Calculated properties

We ran PBE0-D3(BJ)//ωB97X-D3(BJ) on O⁻ formation from gas-phase LuO by electron attachment with loss of atomic Lu (remark: not checked against measurements; includes a large, rough spin-orbit shift; an atom's spin-orbit lowering may be too small) and found that its thermochemical reaction threshold ΔE(0 K) is 5.35 eV.

When the SnBr2I + Br⁻ channel of DEA to gaseous SnBr3I is calculated with r2SCAN-D4//ωB97X-D3(BJ) (remark: not checked against measurements), the thermochemical reaction threshold ΔE(0 K) is -0.47 eV.

When the gas-phase dissociative ionization e⁻ + SiF3O → SiOF2 + F⁺ + 2 e⁻ is calculated with CCSD(T)//ωB97X-D3(BJ) (remark: not checked against measurements), the thermochemical reaction threshold ΔE(0 K) is 21.53 eV.

We ran ωB97M-V//ωB97X-D3(BJ) on the gas-phase dissociative ionization e⁻ + WSF3 → WF3 + S⁺ + 2 e⁻ (remark: not checked against measurements; a ground state's spin is unsure) and found that its thermochemical reaction threshold ΔE(0 K) is 15.21 eV.

We ran B2GP-PLYP-D3(BJ)//ωB97X-D3(BJ) on the gas-phase dissociative ionization e⁻ + CF2=CFCH=CH2 → CH2CCFCF2⁺ + H + 2 e⁻ (parent molecule: 1,1,2-trifluoro-1,3-butadiene) (remark: this method's mean absolute error is over its lab check's limit) and found that its thermochemical reaction threshold ΔE(0 K) is 11.91 eV.

We ran PBE0-D3(BJ)//ωB97X-D3(BJ) on the gas-phase dissociative electron attachment e⁻ + CH2FCH=CH2 → allyl + F⁻ (parent molecule: 3-fluoropropene, allyl: allyl radical) (remark: not checked against measurements) and found that its thermochemical reaction threshold ΔE(0 K) is 0.78 eV.

We ran B2GP-PLYP-D3(BJ)//ωB97X-D3(BJ) on the gas-phase dissociative electron attachment e⁻ + SeOCl → SeO + Cl⁻ (remark: not checked against measurements) and found that its thermochemical reaction threshold ΔE(0 K) is -1.36 eV.

We ran CCSD(T)//ωB97X-D3(BJ) on e + CH2Cl → H + CHCl+ + 2e (dissociative ionization, gas phase) (remark: not checked against measurements) and found that its thermochemical reaction threshold ΔE(0 K) is 13.45 eV.

We ran B2GP-PLYP-D3(BJ)//ωB97X-D3(BJ) on the gas-phase ion-pair formation e⁻ + InMe2(SiH3) → InMe2⁺ + SiH3⁻ + e⁻ (remark: not checked against measurements) and found that its thermochemical reaction threshold ΔE(0 K) is 7.19 eV.

When the gas-phase dissociative electron attachment e⁻ + SiMe(CF3) → Si(CF3)⁻ + CH3 is calculated with PBE0-D3(BJ)//ωB97X-D3(BJ) (remark: not checked against measurements), the thermochemical reaction threshold ΔE(0 K) is 1.24 eV.

When the gas-phase dissociative electron attachment e⁻ + Al(allyl) → Al⁻ + allyl is calculated with B2GP-PLYP-D3(BJ)//ωB97X-D3(BJ) (remark: not checked against measurements), the thermochemical reaction threshold ΔE(0 K) is 2.33 eV.

We ran ωB97M-V//ωB97X-D3(BJ) on electron-impact cracking of MoBr2(CO)4 gas to MoBr2(CO)3⁺ + CO + 2e⁻ (remark: not checked against measurements) and found that its thermochemical reaction threshold ΔE(0 K) is 9.18 eV.

When electron-impact ion-pair formation from gas-phase HfCl3(OH) giving HfCl2(OH)⁺ and Cl⁻ is calculated with PBE0-D3(BJ)//ωB97X-D3(BJ) (remark: not checked against measurements), the thermochemical reaction threshold ΔE(0 K) is 9.03 eV.

When the H-loss channel forming SO2⁻ in DEA to gaseous HSO2 is calculated with r2SCAN-D4//ωB97X-D3(BJ) (remark: not checked against measurements), the thermochemical reaction threshold ΔE(0 K) is -0.28 eV.

We ran r2SCAN-D4//ωB97X-D3(BJ) on the gas-phase electron-impact dissociative ionization ZrF4(PH3) + e⁻ → F⁺ + ZrF3(PH3) + 2e⁻ (remark: not checked against measurements) and found that its thermochemical reaction threshold ΔE(0 K) is 24.17 eV.

We ran CCSD(T)//ωB97X-D3(BJ) on the gas-phase dissociative electron attachment e⁻ + BMe3(PH3) → BMe2(PH3) + CH3⁻ (remark: not checked against measurements) and found that its thermochemical reaction threshold ΔE(0 K) is 3.53 eV.